Compound	Space group	Case	Functional	Remark	Result
amorphous SiO2 with a surface OH density of 4.1 nm⁻²	-	C atom (in a molecule with no bond to the surface; bonded to 3 H and Si; one of 3 alike) of intact adsorbed SiMe3F, 0.69 nm⁻² coverage	PBEsol ΔSCF on r2SCAN+rVV10 geometries	its lab check passed, but had no case like this; one small patch, and a learned potential made the glass; the surface is metastable, as it has a lower form	core-level C 1s binding energy (from the vacuum level of the adsorbate-free surface, calibrated to one measured line) 289.32 eV
ferroelectric orthorhombic (Pca2_1) Hf0.5Zr0.5O2(111) sandwiched between short-circuited Pt(111) electrodes	-	6 cation planes thick, ordered alloy, fcc Pt strained to fit the film, abrupt single-domain model, polarization counted from cubic fluorite, with 1/2 O added for each outermost cation at its top interface, polarized away from the top interface	RPBE on r2SCAN+rVV10 geometries	the same calculation in HSE06 missed its lab check; an electrode reconstructed	electron barrier (interface that the polarization points away from) 2.88 eV; electron barrier (interface that the polarization points toward) 2.19 eV; hole barrier (interface that the polarization points away from) 1.23 eV; hole barrier (interface that the polarization points toward) 1.92 eV
α-aluminum(III) oxide	-	Si–La complex (Si_Al–La_Al), charge 0, spin 1/2, about C1 symmetry, nucleus: O with 1 Si at 1.69 Å and 3 Al at 1.89 to 2.10 Å, 1.69 Å from the atom with the most spin	r2SCAN on HSE06 geometries	this charge is never the stable one; the sign means little, as η is near 1	quadrupole coupling eQVzz/h of ¹⁷O -2.98 MHz
bare monoclinic HfO2(001)	-	surface O atom (bonded to Hf, and to Cl of the adsorbate; 0.6 Å above the adsorbate-free surface's top heavy atom) beside reacted ClF3 (split into ClF (on O) and 2 × F (on Hf)), coverage 0.95 per nm²	r2SCAN on r2SCAN+rVV10 geometries	the surface is metastable, as it has a lower form; other products may be lower	Bader charge of O (ground state) -0.88 e; Bader charge of O (with the core hole, counting its charge) -0.55 e
a-InGaO (In:Ga = 2:1)	-	O atom (bonded to 3 In; to 2 In and 1 Ga without the defect; 3.82 Å from the defect) at an O vacancy holding one H (charge -1; as H on metal; the missing O was bonded to 2 In and 2 Ga; nearest metals In at 1.6 Å, In at 2.0 Å, Ga at 2.2 Å, Ga at 3.0 Å and Ga at 3.3 Å)	r²SCAN	such values missed their lab check; a learned potential made the glass; it may ionize in a larger cell; metals trap two of the electrons, and in HSE06 such forms are almost never as stable as charge +1; includes a lasting rearrangement of the glass	quadrupole coupling C_Q of ¹⁷O -2.78 MHz; field-gradient asymmetry η 0.71
rutile TiO2	P42/mnm	Cu on Ti's site, net spin 2 μB at charge -1 and 1 μB at charge -2	DD-r2SCAN	depends on the cell's size; such values missed their lab check	vertical emission energy if radiative (electron capture at charge -1) 1.52 eV; vertical photoionization energy (electron release from charge -2) 3.15 eV
a-GaZnO (Ga:Zn = 2:1)	-	O atom (neighbours Ga at 1.87 Å (which has 4 O), Ga at 1.91 Å (4 O), Zn at 2.02 Å (4 O)), non-defective cell, melt-quench realization 8, spectrum broadened by 1 eV, photon energies calibrated using the experimental ZnO peak	r2SCAN with half a core hole	not checked against measurements; a learned potential made the glass	peak cross-section of the O K-edge absorption (1st of 3 peaks) 1.13 Mb; peak cross-section of the O K-edge absorption (2nd of 3 peaks) 1.17 Mb; peak cross-section of the O K-edge absorption (3rd of 3 peaks) 0.58 Mb
copper	Fm-3m, no. 225	ordered La-for-Cu substitution (1 per 16 Cu sites), neutral Cu15La cell, space group Im-3m	RPBE	-	mean lattice constant a (of the host's cell) 3.826 Å
NbN	P-6m2	Pt migration by the vacancy mechanism, on Nb's site, paired with a vacancy of Nb	r²SCAN	-	Bader charge of Pt (at the transition state) -0.10 e; magnetic moment of Pt (at the transition state) 0 μB; relaxation volume (at the transition state) 0.2 Å³; shortest Pt-N distance (at the transition state) 2.24 Å; shortest Pt-Nb distance (at the transition state) 2.66 Å
elemental ruthenium	P6_3/mmc, no. 194	silver atoms randomly occupying ruthenium lattice sites, c = 3.1/100 per lattice site	GGA-PBEsol	-	density 12.6 g/cm³; volume change from the perfect crystal with as many sites (uncertain by 0.5 points or more) 0.6 %
cyclo[CH(SiH2)CHCHCHCH]* → Cp(ads) + SiH2* on the Si-terminated (110) surface of Mo5Si3	-	-	harmonic transition-state theory on r2SCAN+rVV10//rev-vdW-DF2	the same calculation in rev-vdW-DF2 missed its lab check on barriers	log10 of the forward rate constant in s⁻¹ (200 °C) 2.8; log10 of the forward rate constant in s⁻¹ (300 °C) 4.7; log10 of the forward rate constant in s⁻¹ (400 °C) 6.1; log10 of the backward rate constant in s⁻¹ (300 °C, per site at unit coverages) 8.6
c-diindium trioxide	-	F–Zr complex (F_i–Zr_In), charge +1, spin 1/2, on the In site with 6 O at a mean 2.19 Å, about C1 symmetry, nucleus: In with 6 O at 2.11 to 2.33 Å, 2.33 Å from the atom with the most spin	PBEsol on HSE06 geometries	a lower, rearranged state exists	quadrupole coupling eQVzz/h of ¹¹⁵In 139 MHz; net spin on the atom (in its Voronoi cell) -0.003 electrons
rutile germanium(IV) oxide	-	Ge-site Cd (Cd_Ge), charge -1, spin 1/2, about D2h symmetry, nucleus: Ge with 6 O at 1.79 to 1.93 Å, 3.48 Å from the atom with the most spin, mean of 4 alike	HSE	the isotropic part lacks core polarization	isotropic ⁷³Ge hyperfine coupling a 0.65 MHz; axial ⁷³Ge hyperfine coupling b (A∥ = a + 2b) -0.04 MHz
reaction Si3H8* → SiH3SiHSiH3* + H* on Ru/Si-terminated CsCl-type RuSi(110) precovered with 12.3 O per nm²	-	supercell area of 0.97 nm²	optB88-vdW//rev-vdW-DF2	the same calculation in rev-vdW-DF2 missed its lab check on clean surfaces' barriers; the layer has a lower arrangement that the search missed; the barrier may be too high, as the path starts above the reactants' lowest state; the surface itself rearranges; counts from the reactant's rearranged layer; the top may be too high, as its layer is in a higher form than the reactant's; the search may have missed a lower arrangement of the layer; may include a further rebuilding of the surface; a lower path, on which other bonds change too, may exist; the clean surface was searched harder than the layer; it binds differently on the clean surface	energy of the transition state less that on the clean surface, both relative to the gas 2.87 eV
(Sc_Al, V_N) defect pair at the 180° domain wall parallel to (21-30) in hexagonal wurtzite AlN	-	kinked IDB*, kink spacing 2½ cells, migrating by kink motion, charge state +1, defect at fractional coordinates (0.333, 0.667, 0) and (-0.333, 0.333, 0) of the nonpolar parent cell, one defect per 123 Å² of wall	PBEsol on r2SCAN+rVV10 geometries	not checked against measurements	barrier for the same area of wall without the defect 1.397 eV
a-InGaZnO4 obtained at a quenching rate of 3 K ps⁻¹	-	O atom (bonded to 1 In, 2 Ga and 1 Zn; 2.59 Å from the defect) at an O vacancy holding one H (charge -1; as H on metal; the missing O was bonded to 2 Ga and 2 Zn; nearest metals Ga at 1.6 Å, Zn at 1.7 Å, Zn at 2.0 Å, Ga at 2.5 Å and Zn at 3.4 Å)	LAK on r2SCAN geometries	such values missed their lab check; a learned potential made the glass; it may ionize in a larger cell; metals trap two of the electrons, and in HSE06 such forms are almost never as stable as charge +1	quadrupole coupling C_Q of ¹⁷O -3.98 MHz